DFT results

trigonal SrPtOsO6 (P312, #149) by r²SCAN → theoretical direct band gap 0.34 eV, theoretical Eg^SOC 0.08 eV
rhombohedral Ra2BiI (R-3m, #166) by HSE06 → theoretical direct band gap 1.44 eV, theoretical Eg^SOC 0.91 eV, theoretical lowest direct energy gap with spin–orbit effects 0.91 eV
AgMg2InSe4 (I-42m) by HSE06 → theoretical direct band gap 2.21 eV, theoretical Eg^SOC 2.13 eV
monoclinic Cs2Na2BaF7 (C2/m, #12) by HSE06 → theoretical direct band gap 1.00 eV
monoclinic CsSnBrF2 (Cm, #8) by HSE06 → theoretical direct band gap 4.90 eV, theoretical Eg^SOC 4.32 eV, theoretical lowest direct energy gap with spin–orbit effects 4.84 eV
trigonal FeIrCl6 (P-31c, #163) by HSE06 → theoretical direct band gap 2.03 eV, theoretical Eg^SOC 1.81 eV
rhombohedral LiNbF6 (R-3, #148) by HSE06 → theoretical direct band gap 7.66 eV, theoretical Eg^SOC 7.58 eV
monoclinic ordered Rb0.5Na0.5YCl4 (P2/m, #10) by HSE06 → theoretical direct band gap 5.56 eV, theoretical Eg^SOC 5.54 eV
monoclinic UTiF7 (P21, #4) by HSE06 → theoretical direct band gap 2.37 eV
monoclinic ordered Y2Se2.5S0.5 (C2/m, #12) by HSE06 → theoretical direct band gap 0.99 eV, theoretical Eg^SOC 0.87 eV
trigonal Tl3CdMn2F9 (P-3m1, #164) by r²SCAN+U → theoretical direct band gap 2.96 eV, theoretical Eg^SOC 2.79 eV
trigonal NaLaEuH6 (P3, #143) by r²SCAN → theoretical direct band gap 0.41 eV
monoclinic C8H18N2NiP2S2 (P21/c, #14) by HSE06 → theoretical direct band gap 4.04 eV, theoretical Eg^SOC 4.03 eV
tetragonal BaAl2Te4 (I4/m, #87) by HSE06 → theoretical direct band gap 2.83 eV, theoretical Eg^SOC 2.16 eV, theoretical lowest direct energy gap with spin–orbit effects 2.74 eV
tetragonal Ba2RuO5 (I4mm, #107) by HSE06 → theoretical direct band gap 2.30 eV, theoretical Eg^SOC 1.99 eV
monoclinic Co2(PO4)Cl (C2/c, #15) by HSE06 → theoretical direct band gap 4.54 eV